Within PBEsol, the (110) surface of CrPd4 intermetallic [I4/m] (12.9 Å thin film) (remark: not the ground state) is found to have a surface energy of 2.04 J/m2.
The (100) surface of calcium ruthenium rhodium carbide CaRuRhC2 [I-4m2] (7.4 Å thin film) was studied in r2SCAN, where its surface energy equals 1.43 J/m2.
Within HISS, the (001) surface of EuPtGe [P213] (6.5 Å film) (remark: doubtful: it includes the strain energy of another functional's geometry) is found to have a surface energy of 1.17 J/m2.
Within PET-OMat-S (machine-learned potential), the (10-10) surface of scandium nickel silicide Sc2Ni3Si [P63/mmc] (8.6 Å thin film) is found to have a surface energy of 1.67 J/m2.